First-principles data

hydroxylated α-cristobalite SiO2(101) (single silanols, 4.9 OH/nm²), band of the O-H stretch of weakly hydrogen-bonded OH bonded to Si (one mode per cell) at the reacting site before the step Hf-O-H* + SiMe3(NMe2) → Hf-O-SiMe3* + HNMe2 (earlier: HfCl4 binds at O-H and loses Cl as HCl, then H2O replaces the grafted group's Cl with OH, releasing HCl (three times)), 1.6 nm² supercell / GGA-PBEsol / mean length of the stretching bonds: 0.985 Å
pristine Si(001)(2×1), band of the symmetric N-H stretch of NH2 bonded to Ge (one mode per cell) at the reacting site after the step NH3(g) → NH2* + H* (at neighbouring atoms of two dimers in one row (bare Ge and bare Ge)), 2.4 nm² supercell / GGA-PBEsol (remark: the product may have lower forms) / mean length of the stretching bonds: 1.025 Å
β-Si3N4(0001) with NH2 and NH coverages of 6.0 and 6.0 nm⁻², band of the antisymmetric N-H stretch of weakly hydrogen-bonded NH2 bonded to Si (2 modes per cell) at the reacting site after the step Ru(dmbd)(CO)3 → Ru(dmbd)(CO)2* + CO (dmbd = 2,3-dimethylbutadiene), 1.5 nm² supercell / rev-vdW-DF2 (remark: the product may have lower forms) / mean length of the stretching bonds: 1.019 Å
a-InGaZnO4 terminated by OH at an areal density of 6.9 nm⁻², band of the Hf-O stretch of O bonded to Hf and two Zn (mixed with the symmetric Zn-O stretch of O bonded to Hf and two Zn; one mode per cell) at the reacting site after the step O-H* + O-HfCl3* → (O)2HfCl2* + HCl (earlier: HfCl4 binds at O-H and loses Cl as HCl), 1.2 nm² supercell / rev-vdW-DF2 (remark: one small patch, and a learned potential made the glass; the product may have lower forms) / mean length of the stretching bonds: 1.946 Å